Simulation summary

- Ga2AlN2As [P3m1, trigonal]: PBEsol lowest zone-center optical phonon frequency (negative if imaginary) 39.25 cm-1
- Nb4W [I4/m, tetragonal], +1.5% biaxial strain in the (001) plane: r2SCAN lowest zone-center optical phonon frequency (negative if imaginary) 137.4 cm-1
- MgCd2Zn2Se5 [I-4m2]: r2SCAN lowest zone-center optical phonon frequency (negative if imaginary) 35.91 cm-1
- Sn2PtSe6 [P-3m1, trigonal]: rVV10 lowest zone-center optical phonon frequency (negative if imaginary) 22.37 cm-1
- In8NP7 [P-4m2, tetragonal]: GFN1-xTB (tight binding) lowest zone-center optical phonon frequency (negative if imaginary) 52.68 cm-1
- Mg2GeSe4 [Fd-3m, cubic], at 1.5 GPa: PBEsol+U lowest zone-center optical phonon frequency (negative if imaginary) 48.31 cm-1
- PdIn2 [P4/mmm, tetragonal]: AM05 lowest zone-center optical phonon frequency (negative if imaginary) 69.07 cm-1
- YSc2GaN4 [Pmm2], on the lattice of YIn2GaN4: PBEsol lowest zone-center optical phonon frequency (negative if imaginary) 117.1 cm-1
- Zn2SSe [P-4m2, tetragonal], at 4.5 GPa: HSE06 lowest zone-center optical phonon frequency (negative if imaginary) 59.98 cm-1
- Ba2GaSbO6 [Fm-3m, cubic]: WC lowest zone-center optical phonon frequency (negative if imaginary) 93.67 cm-1
- In3AlS6 [Cm, monoclinic], at 6 GPa: r²SCAN+D3(BJ) lowest zone-center optical phonon frequency (negative if imaginary) 21.93 cm-1
- W2GaC [R3m, rhombohedral], +1.2% biaxial strain in the (0001) plane: PBEsol lowest zone-center optical phonon frequency (negative if imaginary) 113.4 cm-1
- Pb5S3Te2 [C2/m, monoclinic]: PBEsol lowest zone-center optical phonon frequency (negative if imaginary) 26.89 cm-1
- Bi3O4Br [P4/mmm, tetragonal]: r²SCAN+D4 lowest zone-center optical phonon frequency (negative if imaginary) 56.31 cm-1, direction-averaged optical dielectric constant 6.014, polarization-averaged long-wavelength refractive index 2.452, optical anisotropy Δn (ne − no) -0.168
- Ni2Ag3 [R-3m, rhombohedral], on the lattice of Pt2Ag3: PET-OMat-S (machine-learned potential) lowest zone-center optical phonon frequency (negative if imaginary) 33.23 cm-1
- Tl2Ga2S3Te [P3m1], at 1.5 GPa: LDA lowest zone-center optical phonon frequency (negative if imaginary) 20.06 cm-1
- ScAuPtZn [F-43m, cubic]: PBEsol lowest zone-center optical phonon frequency (negative if imaginary) 72.83 cm-1
- NbPt2 [Fd-3m, cubic], on the lattice of NbCo2: MACE-MPA-0 (machine-learned potential) lowest zone-center optical phonon frequency (negative if imaginary) -128.9 cm-1
- BaIn2PbO6 [R-3, rhombohedral]: HISS lowest zone-center optical phonon frequency (negative if imaginary) 71.76 cm-1
- K2MnCl4Br2 [I4/mmm, tetragonal]: HSE06 lowest zone-center optical phonon frequency (negative if imaginary) -30.89 cm-1
- Sn2SSeTe2 [P3m1, trigonal]: HSE06+D3(BJ) lowest zone-center optical phonon frequency (negative if imaginary) 30.65 cm-1
- MnV3P2 [I4mm, tetragonal]: PET-OMat-S (machine-learned potential) lowest zone-center optical phonon frequency (negative if imaginary) 133.4 cm-1
- BaSrCa2P2O [I4mm, tetragonal], +1% uniaxial strain along [001]: HSE06 lowest zone-center optical phonon frequency (negative if imaginary) 81.97 cm-1
- SrAl2P2 [R-3m, rhombohedral]: HSE06 lowest zone-center optical phonon frequency (negative if imaginary) 120.9 cm-1